When the (Nb_Hf + V_O) complex in m-HfO2 (charge -1, spin 1, on the O site with 4 Hf at a mean 2.20 Å, about C1 symmetry, nucleus: O with 3 Hf at 2.04 to 2.13 Å, 3.52 Å from the atom with the most spin) is calculated with hybrid DFT (HSE06), the Fermi contact hyperfine coupling a_iso of ¹⁷O is -3.35 MHz, the anisotropic ¹⁷O hyperfine coupling constant b (A∥ = a + 2b) is -1.43 MHz, the atomic spin population (Voronoi partitioning) is 0.030 electrons, the atomic s spin population ρ_s (PAW sphere) is 0.001 electrons and the p contribution to the site's PAW-sphere spin magnetisation is 0.012 electrons.